DFT results

| Formula | Symmetry | Case | Functional | Remark | E_surf [J/m^2] |
|---|---|---|---|---|---|
| La₃Pd₄(43̄1̄1) surface | R3̄ | - | PBEsol | - | 1.01 |
| orthorhombic strontium cerate(112) surface | - | - | r²SCAN | - | 0.93 |
| Li₃Nd₂(BO₃)₃(111̄) surface | P2₁/c | - | r²SCAN | - | 0.89 |
| PbMg₄Ti₅O₁₆(001) surface | Cm | - | r²SCAN | may be polar | 1.04 |
| Ca3GeN3 | R-3 | (2-1-13) surface | r²SCAN | - | 1.12 |
| Nb₄V₂Si₅(251) surface | Ibam | - | r²SCAN | - | 2.38 |
| Zr₂RuGa₃(202̄1) surface | P6₃/mmc | - | r²SCAN | - | 1.66 |
| Zn₁₆Ge₁₅SiAs₈P₂₄(112) surface | P1 | - | r²SCAN | - | 0.84 |
| Sr₂Si₅N₈(100) surface | Pmn2₁ | - | r²SCAN | - | 1.98 |
| Pd₁₂GaBi₃(001) surface | P4/mmm | - | r²SCAN | - | 1.10 |
| C16 Zr₂Ni(310) surface | I4/mcm | spin-restricted | r²SCAN+rVV10 | - | 2.15 |
| BaSr₂PbF₈(101̄7) surface | R3̄m | - | r²SCAN | - | 0.41 |
| HfZr(101̄2) surface | P6̄m2 | - | LDA | - | 2.03 |
| ZrTaSe4 | P2/m | (001) surface | r²SCAN+rVV10 | - | 0.19 |
| Pt9Cu3B5 | P-62m | (10-10) surface | r²SCAN | - | 1.62 |
| Ag2In2GeSe6 | Cc | (110) surface | r²SCAN | may be polar | 0.31 |